When a sulfur substitutional on tellurium (STe) in Ga₂TeSe (P6̄m2) (1 out of 8) is calculated with PET-OMat-S+D3(BJ) (machine-learned potential), the substitution energy is -0.85 eV. We ran SevenNet-0 (machine-learned potential) on an oxygen substitutional on nitrogen (ON) (next to 4 Sc and 2 Y) in Y₂Sc₃N₅ (Immm) (1 out of 15) and found that its substitution energy is -3.05 eV. When a zinc substitutional on copper (ZnCu) in Mg₂AgCuSb₂ (R3m) (1 out of 4) is calculated with PBE, the substitution energy is 0.58 eV. When a fluorine substitutional on oxygen (FO) (site 4 of 4) in Re₃MoO₁₂ (P4/mmm) (1 out of 24) is calculated with r²SCAN, the substitution energy is -1.08 eV.